DFT results

formula, symmetry, theory, states at the Fermi level per eV per atom of its element (Ni 3d), states at the Fermi level per eV per atom of its element (Hf 5d), states at the Fermi level per eV per atom of its element (Ga 4s), states at the Fermi level per eV per atom of its element (Ga 4p)
Ni2HfGa, Fm-3m, DFT (r2SCAN), 0.73, 0.72, 0.024, 0.36